{"formula": "CaRhSn₂", "case": "slab cut parallel to the (001) plane, about 15 Å thick, with lead in place of the outermost tin", "xc": "HSE06", "theoretical Eg [eV]": 0.0}
{"formula": "Nb₂Mn₃Si", "sg": "P6₃/mmc", "xc": "PBEsol", "B0 [GPa]": 240}
{"formula": "La₃Co₂Si₂N₃", "sg": "I4/mmm", "case": "(100) face, 3.8 Å thick film", "xc": "r2SCAN", "electron work function [eV]": 2.4}
{"formula": "CaTi₂O₄", "sg": "Cmcm", "case": "Mn substituting for Ti (Mn_Ti), 1 out of 12", "xc": "HSE06", "remark": "doubtful: it includes the strain energy of another functional's geometry", "substitution energy [eV]": -1.4}